DFT results

| compound | symmetry | functional | holes' conductivity mass on HSE06's bands [mₑ] |
|---|---|---|---|
| BaCeN₂ | P6₃/mmc | a thermal average over PBEsol's bands (fitted to HSE06's, with spin-orbit coupling) | 0.907 |
| Rb2TiTeO6 | R3 | a thermal average over PBEsol's bands (fitted to HSE06's, with spin-orbit coupling) | 13.82 |
| Be₂Te₃Zn | Cc | a thermal average over PBEsol's bands (fitted to HSE06's, with spin-orbit coupling) | 0.431 |
| brizziite (sodium antimonate) | - | a thermal average over PBEsol's bands (fitted to HSE06's) | 8.057 |
| RbNbO₃ (rubidium niobate) | P4mm | a thermal average over PBEsol's bands (fitted to HSE06's) | 1.534 |
| NaLiMgS2 | P3m1 | a thermal average over PBEsol's bands (fitted to HSE06's, with spin-orbit coupling) | 1.960 |
| AgN₂P | I-42d | a thermal average over PBEsol's bands (fitted to HSE06's, with spin-orbit coupling) | 1.297 |
| defect chalcopyrite cadmium indium selenide | - | a thermal average over PBEsol's bands (fitted to HSE06's, with spin-orbit coupling) | 0.773 |
| MgCd2S3 | Cmc21 | a thermal average over PBEsol's bands (fitted to HSE06's, with spin-orbit coupling) | 1.603 |